First-principles data

non-crystalline InGaZnO<sub>4</sub> formed by cooling at 3 kelvin per picosecond, O atom (bonded to 1 In, 1 Ga and 1 Zn; 3.76 Å from the defect) at an O vacancy (charge +2; the missing O was bonded to 2 In, 1 Ga and 1 Zn; nearest metals Zn at 2.0 Å, In at 2.4 Å, Ga at 2.6 Å, In at 2.8 Å and Zn at 3.2 Å) | r²SCAN (remark: not checked against measurements; a learned potential made the glass; without the cell's charged background, about 0.2 eV higher per unit of positive charge; with the core hole its sign may differ) | initial-state contribution to the O 1s binding energy shift from the average over O atoms in the defect-free film: 0.15 eV | initial-state O 1s core-level shift (CLS) from the same atom's binding energy in the pristine structure: 0.36 eV